Calculated properties

In4Al2N4AsP (space group Cm) was studied in r2SCAN, where its energy of mixing from In2AlN2P and In2AlN2As in the Cm structure equals 2.214 meV/atom.